B6Ta2Ti3 in #65 by r2SCAN => atomic volume 10.2 A^3/atom
Be4NbRu in #216 by r2SCAN => volumetric mass density 6.17 g/cm³, energy relative to competing phases -58 meV per atom, cohesive energy 5.09 eV per atom, total density of states (TDOS) at EF 0.27 per eV per atom
chalcopyrite cadmium silicon arsenide in #122 by r2SCAN => structural energy difference, α-NaFeO2-type minus given structure 272 meV per atom
iron (Fe) in #229, non-spin-polarized by r2SCAN => formation energy per atom 1.05 eV per atom
Cu2BeSiS4 in I-42m by HSE06 => calculated band gap 2.72 eV
Suzuki-type Cl8MgNa6 by r2SCAN => bulk elastic modulus 24 GPa
CuNa2P in #63 by AFQMC on cohesion (with the RPA's size correction) => cohesive energy from auxiliary-field quantum Monte Carlo 2.811 eV per atom, correlation fraction of the cohesive energy (E_coh^corr/E_coh) 54 %
LaVGe3 in P63/mmc, (21-30) surface by r2SCAN => work function φ 4.07 eV
Bi2S2Se in #166 by r2SCAN+rVV10 => G 21 GPa, Young's modulus (Y) 52 GPa
MgMo2O4 in #227, u: 4.4, double counting: following, bands: r2scan, kelvin: 600 by r2SCAN+DMFT at 600 K with U = 4.4 eV => share of the density of states projected onto magnetic ions at the poorer gap edge in dynamical mean-field theory (0 if there is no gap or a wide band sets it) 84 %
Ba2CeMnO5 in #62 by HSE06 => atomic volume 17.1 A^3/atom
cubic perovskite BaNbO3 by r2SCAN+DMFT at 600 K, paramagnetic => DMFT mass renormalization 1.26, linear specific-heat coefficient γ (DMFT, per f.u.) 4.3 mJ/(mol K²), maximum single-axis long-lived local moment of the paramagnetic phase from DMFT 0.20 Bohr magnetons, band gap of the paramagnetic state from DMFT 0.0 eV